crystal, space group, system, functional, remark, result
monoclinic Ga3InAg4Sb4, #6, -, HSE06, -, DOS near E_F (about ±0.4 eV) 0.323 states/eV per atom
monoclinic Bi5Ti2O12, #12, -, HSE06, -, DOS near E_F (about ±0.4 eV) 0.129 states/eV per atom
orthorhombic GaAl2Ag3Au3Y3, #44, under uniaxial strain of +2.4% in the [001] direction, r²SCAN, -, "DOS near E_F (about ±0.4 eV) 0.351 states/eV per atom; energy relative to the unstrained structure 1.643 meV atom⁻¹; uniaxial stress (+ tensile, − compressive) 1.001 GPa"
tetragonal Ag4Pd5, #139, -, r²SCAN, -, DOS near E_F (about ±0.4 eV) 0.586 states/eV per atom
orthorhombic MoCrW, #42, -, HSEsol+SOC, -, "DOS near E_F (about ±0.4 eV) 0.426 states/eV per atom; E_mix (ref. WCr2 and WMo2, both I4/mmm) 33.58 meV atom⁻¹"
Pt2Zn5Au, I4/mmm, -, WC, -, DOS near E_F (about ±0.4 eV) 0.269 states/eV per atom
tetragonal PtNiMo2Ti8, #139, +1.5% (100) biaxial strain, HSE06, -, DOS near E_F (about ±0.4 eV) 0.980 states/eV per atom; energy relative to the unstrained structure 4.227 meV atom⁻¹; mean biaxial stress (tension positive) 2.248 GPa
monoclinic Ir10MoTa, #12, -, HSE06, -, "DOS near E_F (about ±0.4 eV) 0.465 states/eV per atom; E_mix (ref. MoIr5 and TaIr5, both Cmmm) 0.069 meV atom⁻¹"
RhCdIn, Imma, -, HSE06, -, "DOS near E_F (about ±0.4 eV) 0.270 states/eV per atom; VRH shear modulus G 48.23 GPa; aggregate Young's modulus Y (VRH) 125.1 GPa; maximum phonon frequency at Γ (simulation cell) 231.1 cm-1; E_mix (ref. RhIn2 and RhCd2, both I4/mcm) -57.91 meV atom⁻¹; polycrystalline Poisson's ratio ν (Hill average) 0.297"
monoclinic AlGa4PN3Sb, #8, -, HSE06, doubtful, DOS near E_F (about ±0.4 eV) 0.078 states/eV per atom
rhombohedral GeSb3, #166, -, r²SCAN, doubtful, DOS near E_F (about ±0.4 eV) 0.328 states/eV per atom; enthalpy of mixing ΔH_mix with respect to pure R-3m antimony and R-3m germanium 14.86 meV atom⁻¹
monoclinic VZr2N3, #12, -, GGA-PBEsol, -, DOS near E_F (about ±0.4 eV) 0.488 states/eV per atom; near-E_F spin polarization 22.21 %; maximum site-projected spin moment 1.067 μB
cubic PtRhNb6, #200, -, SG4, -, "DOS near E_F (about ±0.4 eV) 0.979 states/eV per atom; VRH shear modulus G 92.55 GPa; aggregate Young's modulus Y (VRH) 243.8 GPa; maximum phonon frequency at Γ (simulation cell) 277.1 cm-1; E_mix (ref. Nb3Pt and Nb3Rh, both Pm-3n) -2.317 meV atom⁻¹; polycrystalline Poisson's ratio ν (Hill average) 0.317"
orthorhombic MoS3, #74, -, HSEsol, -, DOS near E_F (about ±0.4 eV) 0.489 states/eV per atom; maximum phonon frequency at Γ (simulation cell) 482.6 cm-1
orthorhombic Cu5AgPt4, #47, -, MS-PBEl, -, DOS near E_F (about ±0.4 eV) 0.845 states/eV per atom
cubic In8Au3Cu, #221, -, rMS-RPBEl, -, DOS near E_F (about ±0.4 eV) 0.313 states/eV per atom
cubic AuPt3Mg4Sb4, #215, -, GGA-PBEsol, doubtful, "DOS near E_F (about ±0.4 eV) 0.303 states/eV per atom; E_mix (ref. MgPtSb and MgAuSb, both F-43m) -24.30 meV atom⁻¹"
monoclinic La3SbBiAs, #15, at 2 GPa, GGA-PBEsol, -, DOS near E_F (about ±0.4 eV) 0.225 states/eV per atom
orthorhombic AlMg2Zn3Y3La3, #44, -, GGA-PBEsol, -, DOS near E_F (about ±0.4 eV) 0.919 states/eV per atom
NiRu3Cu8, P-3m1, on the lattice of Co3NiCu8, PBEsol+SOC, -, DOS near E_F (about ±0.4 eV) 0.671 states/eV per atom
monoclinic AuGeSeS2, #12, -, rVV10, -, DOS near E_F (about ±0.4 eV) 0.479 states/eV per atom; maximum phonon frequency at Γ (simulation cell) 348.9 cm-1
NbVSe5, C2, -, HSE12s, -, DOS near E_F (about ±0.4 eV) 0.266 states/eV per atom
orthorhombic InCr2B2, #65, -, r²SCAN, -, DOS near E_F (about ±0.4 eV) 0.707 states/eV per atom; maximum phonon frequency at Γ (simulation cell) 898.9 cm-1
hexagonal WTaN2, #174, -, r²SCAN, -, DOS near E_F (about ±0.4 eV) 0.424 states/eV per atom